Crystal & Space group & Case & Method & Formation energy E_f [eV] \\
\hline
tetragonal Nb3Ru & P4/mmm, tetragonal & neutral Va_{Nb}, Nb-rich & r²SCAN & 2.09 \\
cubic TlBa2NbO6 & Fm-3m, cubic & neutral Va_{O}, O-rich & HSE & 2.27 \\
Ge2W8Se13S16 & P-1 & neutral W vacancy, W-rich & r2SCAN+rVV10 & 6.71 \\
monoclinic Co7Pt3 & C2/m, monoclinic & neutral Va_{Pt}, Pt-rich & r²SCAN & 1.94 \\
monoclinic PbTa2O7 & C2/c, monoclinic & neutral Va_{O}, O-rich & r²SCAN & 1.89 \\
Tl4Ru4O13 & F-43m & neutral O vacancy, O-rich & r²SCAN & 0.99 \\
cubic La3Bi5O12 & I-43m, cubic & neutral Va_{Bi}, Bi-rich & r²SCAN & 5.68 \\
tetragonal Mn3Ti2N5 & I4/mmm, tetragonal & neutral Va_{N}, N-rich & r²SCAN & 0.75 \\
orthorhombic InRh3Te2S3 & P2_12_12_1, orthorhombic & neutral Va_{Te}, Te-rich & r2SCAN+rVV10 & 3.03 \\
tetragonal TlLaW2O8 & I-4, tetragonal & neutral Va_{Tl}, Tl-rich & r²SCAN & 2.23 \\
trigonal Ba8ScHf3Ta4O24 & P3m1, trigonal & neutral Va_{O}, O-rich & r²SCAN & 6.03 \\
tetragonal CaTh4(AsO4)6 & I-4m2, tetragonal & neutral Va_{O}, O-rich & r²SCAN & 1.89 \\